orthorhombic YW4B (Pmmn) by PET-MAD, harmonic, on a structure that the potential relaxed and DFT didn't → MLIP-predicted lowest ω_opt(Γ) (< 0 if imaginary) 19 1/cm, maximum phonon frequency at Γ from a machine-learned interatomic potential (no NAC) 730 1/cm, lowest cell-doubling zone-boundary phonon frequency (MLIP, imaginary modes shown as negative) 8 1/cm, most negative phonon frequency (MLIP, 0 if no imaginary modes) 0 1/cm, phonon ω_max (MLIP) 747 1/cm, average vibrational frequency calculated with a machine-learned force field 216 1/cm
monoclinic V2O5 (P21/c) by r2SCAN+rVV10 → formation enthalpy -2.4 eV/atom; vs experiment: V2O5 (orthorhombic, Pmmn): formation enthalpy = -1558 kJ/mol (298 K)
triclinic Cu6RuO8 (P-1) by r²SCAN → volume per atom 11 Å³/atom
Bi2NiMnO6 (R3) by classical Monte Carlo in a field (on HSE06's couplings and r2SCAN+U's moments) → peak isothermal entropy change per unit volume in a 5 T field 29 mJ/(cm³ K), peak specific magnetic entropy change (ΔB = 5 T) 3.3 J/(kg K)
trigonal HfMnSn2 (P-3m1) by r²SCAN → net magnetic moment μ 0.8 μB per atom
VCrCo2Si2 (P21/m), (013) surface by r²SCAN → WF 4.5 eV
orthorhombic Bi2Se3 (Pnma) by HSE06 with spin-orbit coupling → proportion of Rashba-type spin texture at the CB edge calculated with HSE06 0.00 %, valley splitting at the valence band maximum (HSE06) 0.000 meV, Eg^dir − Eg (HSE06+SOC) 0.00 eV
tetragonal MoGe (P4/mmm), ISPIN = 1 by r2SCAN+rVV10 → volume per atom 15 Å³/atom
rhombohedral RaBiO3 (R-3) by r²SCAN → volume per atom 17 Å³/atom
GdY3RuCl5 (P1) by r2SCAN+U → G 14 GPa, Young's modulus 34 GPa
trigonal TiVGaC (P-3m1) by r²SCAN → density 5.92 g/cc, energy above the lowest-energy combination of other phases 9 meV atom⁻¹, cohesive energy 5.66 eV/atom, total DOS at the Fermi energy 0.34 per eV per atom
hexagonal Cu5FeSc6O13 (P-6m2), element: Fe by PBEsol+U+V → average U value from linear response theory 6.35 eV, linear-response inter-site V averaged over the ligands 1.32 eV, d-state share of the valence band edge calculated with PBEsol+U+V 77 %
half-Heusler LiInGe (F-43m) by r²SCAN → volume per atom 21 Å³/atom
tetragonal BiNi2AlO6 (P4/nmm) by r2SCAN+U+rVV10 → density 7.01 g/cc, energy above the lowest-energy combination of other phases 222 meV atom⁻¹, total DOS at the Fermi energy 0.28 per eV per atom
monoclinic ZnBe2S3 (Cc) by r2SCAN+rVV10 → theoretical bandgap energy 3.9 eV
tetragonal IrOF4 (I4/m) by r²SCAN → volume per atom 13 Å³/atom
hexagonal SrMnO2 (P63mc) by r²SCAN → energy lowering from the most stable collinear to a spiral spin structure 4.5 meV per magnetic atom, spin-spiral twist rate q 678 ° per nm, spin-spiral period length 2π/q 5 Å, deviation from collinearity of the nearest mutually rotated spins in the spin spiral 60 deg
stannite Ag2CdGeSe4 (I-42m) by r2SCAN+rVV10 → G 12 GPa, Young's modulus 34 GPa
monoclinic Ga3VO7 (C2) by r²SCAN → volume per atom 11 Å³/atom
tetragonal CrFeNi2 (P4/mmm) by r²SCAN → formation enthalpy 0.0 eV/atom
orthorhombic Ta4V13Cr3B16 (Pmmm) by r²SCAN → B0 257 GPa
monoclinic AgSiTe2 (P21/c) by r2SCAN+rVV10 → density 5.28 g/cc, energy above the lowest-energy combination of other phases 3 meV atom⁻¹, cohesive energy 3.34 eV/atom
BaCu2S2 (Pnma) by HSE06 → theoretical smallest direct gap 2.07 eV; vs experiment: band gap = 2.3 eV (α)
triclinic SnGeSiS6 (P1), ISPIN = 1 by r2SCAN+rVV10 → formation enthalpy -0.5 eV/atom